Calculated properties

| compound | case | theory | remark | ¹⁷O quadrupole coupling C_Q (eQV_zz/h) [MHz] | quadrupole asymmetry parameter η |
|---|---|---|---|---|---|
| a-InGaO (In:Ga = 1:5) | O atom (bonded to 3 Ga; 3.66 Å from the defect) at interstitial H (charge -1; as a hydroxyl; nearest metals Ga at 2.4 Å, Ga at 2.5 Å, In at 2.6 Å, Ga at 3.0 Å and Ga at 3.1 Å) | r²SCAN | such values missed their lab check; a learned potential made the glass; metals trap two of the electrons, and in HSE06 such forms are almost never as stable as charge +1 | 5.45 | 0.44 |